Si, Zn_Si–V_Si, charge -2, spin 1, about C3v symmetry, nucleus: Si with 3 Si at 2.37 Å, with the most spin, mean of 3 alike by r²SCAN on HSE06 geometries (remark: the isotropic part lacks core polarization) → isotropic HFCC of ²⁹Si -241 MHz, anisotropic ²⁹Si hyperfine constant b (A∥ = a + 2b) -16.9 MHz
beta-Si3N4 (P6_3/m), C_Si–C_Si, charge +1, spin 1/2, about Cs symmetry, nucleus: Si with 4 N at 1.73 to 1.79 Å, 1.79 Å from the atom with the most spin by r²SCAN on HSE06 geometries (remark: the isotropic part lacks core polarization) → isotropic HFCC of ²⁹Si 34.3 MHz, anisotropic ²⁹Si hyperfine constant b (A∥ = a + 2b) -0.67 MHz
quartz (SiO2) (P3_221), Ge_Si–O_i, charge -1, spin 1/2, about C1 symmetry, nucleus: Si with 4 O at 1.60 to 1.62 Å, 4.25 Å from the atom with the most spin by HSE (remark: the isotropic part lacks core polarization) → isotropic HFCC of ²⁹Si 2.02 MHz, anisotropic ²⁹Si hyperfine constant b (A∥ = a + 2b) -0.08 MHz
4H-SiC, Cu_Si center, 4H polytype, charge -2, spin 1/2, on the hexagonal site of Si, about Cs symmetry, nucleus: Si with 4 C at 1.81 to 1.91 Å, 3.08 Å from the atom with the most spin, mean of 2 alike by HSE (remark: the isotropic part lacks core polarization) → isotropic HFCC of ²⁹Si -7.15 MHz, anisotropic ²⁹Si hyperfine constant b (A∥ = a + 2b) -0.88 MHz